Computed values

BiSbSTe2 in Pm, +2.25% biaxial strain in the (001) plane | B3LYP | calculated Eg (direct): 1.049 eV
NaMg4LaP4 in P2/m | DFT (r2SCAN) | calculated Eg (direct): 1.300 eV
Na2Bi2S3Te in Cm | DFT (PBE) | calculated Eg (direct): 1.267 eV
YSc2InN4 in I-4m2, +1.5% (001) biaxial strain | HSEsol | calculated Eg (direct): 1.788 eV